BF3 adsorbed on amorphous Al2O3 with 7.2 F per nm², adsorbed as the whole molecule, 0.90 per square nanometre by rev-vdW-DF2//r2SCAN+rVV10 (remark: not checked against measurements; one small patch, and a learned potential made the glass; the surface is metastable, as it has a lower form; a bond of the surface opens) -> adsorption energy (negative if bound) -1.20 eV
IF5 adsorbed on hydroxylated α-cristobalite SiO2(101) with 4.9 single Si–OH groups per nm², adsorbed as the whole molecule, 0.61 per square nanometre by RPBE-D3//r2SCAN+rVV10 (remark: the same calculation in r2SCAN+rVV10 missed its lab check) -> adsorption energy (negative if bound) -0.54 eV
N2O adsorbed on freestanding graphene, adsorbed as the whole molecule, 0.77 per square nanometre by RPBE-D3//r2SCAN+rVV10 -> adsorption energy (negative if bound) -0.16 eV
CF2 adsorbed on H-terminated 4H-SiC(0001), with one H on each top Si atom, adsorbed as the whole molecule, 1.02 per square nanometre by RPBE-D3//r2SCAN+rVV10 (remark: not checked against measurements; at best metastable, as a reacted form is lower in r2SCAN+rVV10) -> adsorption energy (negative if bound) -0.09 eV
Si(OEt)4 adsorbed on bare anatase TiO2(101), adsorbed as the whole molecule, 0.52 per square nanometre by RPBE-D3//r2SCAN+rVV10 (remark: not checked against measurements; at best metastable, as a reacted form is lower in r2SCAN+rVV10) -> adsorption energy (negative if bound) -1.53 eV
Si2H6 over fluorinated m-HfO2(001) (7.6 F_br per nm²), adsorbed as the whole molecule, 0.95 per square nanometre by ωB97M-V//r2SCAN+rVV10 (remark: not checked against measurements; one of several forms of this termination; the surface is metastable, as it has a lower form) -> adsorption energy (negative if bound) -0.66 eV
trimethyl(pyrrolidino)silane adsorbed on amorphous Si2N2O with 1.7 NH2, 3.4 OH and 3.4 NH per nm², adsorbed as the whole molecule, 0.85 per square nanometre by ωB97M-V//r2SCAN+rVV10 (remark: not checked against measurements; one small patch, and a learned potential made the glass; the surface is metastable, as it has a lower form) -> adsorption energy (negative if bound) -0.96 eV
N2H4 adsorbed on Ir(111) precovered with 1.9 (MeCp) per nm², 1.61 nm² cell by RPBE//rev-vdW-DF2 (remark: the same calculation in rev-vdW-DF2 missed its lab check on clean surfaces) -> adsorption energy (negative if bound) -0.31 eV
Al(CH3)2Cl/Ru(0001) (clean surface), adsorbed as the whole molecule, 0.99 per square nanometre by rev-vdW-DF2 (remark: the same calculation in r2SCAN+rVV10 missed its lab check; counts from the monomer, though the vapour can be largely dimers; at best metastable, as a reacted form is lower in r2SCAN+rVV10) -> adsorption energy (negative if bound) -1.87 eV
Hf(NMe2)4 adsorbed on bare In0.5Ga0.5As(110), adsorbed as the whole molecule, 0.51 per square nanometre by HSE06-D3//r2SCAN+rVV10 (remark: the same calculation in r2SCAN+rVV10 missed its lab check; the alloy is an ordered stand-in) -> adsorption energy (negative if bound) -2.24 eV
methanol vapor adsorbed on unpassivated Pt(111), adsorbed as the whole molecule, 0.94 per square nanometre by vdW-DF2 (remark: the same calculation in r2SCAN+rVV10 missed its lab check) -> adsorption energy (negative if bound) -0.44 eV
Ru(EtCp)2 adsorbed on bare RuO2(110), coverage 0.85 per nm², intact by r2SCAN+rVV10 (remark: this method missed its lab check; the slab's magnetism is unchecked; the slab's magnetism is probably much exaggerated) -> adsorption energy (negative if bound) -1.83 eV
hexafluorobutadiene adsorbed on hydroxylated bixbyite Y2O3(111), with 3.1 bridging OH per nm², adsorbed as the whole molecule, 0.52 per square nanometre by RPBE-D3//r2SCAN+rVV10 (remark: not checked against measurements; at best metastable, as a reacted form is lower in r2SCAN+rVV10) -> adsorption energy (negative if bound) -1.42 eV
HNEtMe adsorbed on bare Si(100), with buckled dimers (p(2×2)), coverage 0.85 per nm², intact by ωB97M-V//r2SCAN+rVV10 (remark: the same calculation in r2SCAN+rVV10 missed its lab check) -> adsorption energy (negative if bound) -2.21 eV
N2H4(ads) on HfN(100) with Hf/N termination by RPBE//rev-vdW-DF2 (remark: the same calculation in rev-vdW-DF2 missed its lab check; the program warned about an electronic state) -> adsorption energy (negative if bound) -0.61 eV, formation energy (against NH3(g) and H2(g)) 1.40 eV
C2H2 on (110)-oriented tetragonal MoSi2 with a mixed Mo/Si terminating layer by rev-vdW-DF2 (remark: this method missed its lab check) -> adsorption energy (negative if bound) -3.12 eV, formation energy (against CH4(g) and H2(g)) 1.38 eV